DFT results

We ran PBE on Ag<sub>2</sub>SrSi<sub>2</sub> in I4/mmm and found that its D<sub>calc</sub> is 5.82 g/cc, its E<sub>hull</sub> (compound itself excluded from the hull) is -20 meV/atom, its cohesive energy is 3.46 eV atom⁻¹ and its DOS at E<sub>F</sub> is 0.30 per eV per atom. As measured, Ag2SrSi2 (I4/mmm) has a density of 5.94 g/cm³ (ThCr2Si2 type, X-ray density, X-ray diffraction).

We ran RPBE on CrB-type NiB(111) and found that its energy of adsorption of OH (GGA-RPBE) is -0.63 eV.

When TlGeCl<sub>2</sub>F in P2<sub>1</sub>/m is calculated with r²SCAN, the maximum eigenvalue of the hole effective-mass tensor is 4.52 m0, the splitting between the top two valence bands at the VBM is 0.42 eV, the closest approach in energy of the next band to the lowest conduction band in the vicinity of the CBM is 0.92 eV and the minimum VB1–VB2 splitting over states near the VBM is 0.15 eV.

When PdRb<sub>2</sub>F<sub>6</sub> in Fm-3m is calculated with r²SCAN, the E<sub>form</sub> is -2.3 eV atom⁻¹.

We ran our DFT code (PBEsol) on Cu: the Cu(100) surface with 1 Cu, 1 O and 1 H added, structure 0f67dc and found that its ΔE vs. initial structure is -0.55 eV.

When 4H-SiC, doped with 10^19 cm⁻³ Al, grown at 1600 °C with anion share 1 and 10^−4 bar of hydrogen, annealed at 1250 °C is calculated with VASP (PBEsol) (remark: hydrogen from H2 or its compound with the anion, whichever gives it the lower chemical potential), the log₁₀(p/cm⁻³) is 18.25, the log10 of the number of compensating elementary charges per cm³ is 12.99, the log₁₀(solubility/cm⁻³) is 20.13 and the dopant supersaturation is -0.770 eV.

When the C-terminated 3C-SiC(111) surface with 2/3 ML N and 1/3 ML CH<sub>3</sub> at a strain of +1% is calculated with HSE06, the ionization energy is 5.61 eV and the electron affinity is 3.45 eV.

When Hg<sub>7</sub>P<sub>4</sub>Cl<sub>6</sub> in Pa-3 is calculated with HSE06, the theoretical smallest direct gap is 2.98 eV.

When the (101) surface of Pt2Cu in I4/mmm is calculated with PBE, the E<sub>surf</sub> is 1.7 J/m².

When TiInSBr<sub>5</sub>(001) in P2<sub>1</sub> is calculated with the study of adsorption in HSE06+D4 (starting from r2SCAN+rVV10's structures), the E<sub>ads</sub>(H) from HSE06+D4 is -0.67 eV.

We ran our DFT code (PBEsol) on AlN: AlN with 1 C, 1 Sc and 3 H added, and 1 Al removed, structure 23552a and found that its ΔE vs. initial structure is 0.14 eV.

When the cation-first ZnCdSe<sub>2</sub>/GaIn<sub>3</sub>As<sub>4</sub> interface with GaIn<sub>3</sub>As<sub>4</sub> under +0% strain is calculated with VASP (PBE) (remark: positive if it keeps its carrier in the second material), the valence band offset is 0.809 eV and the CBO is 0.118 eV.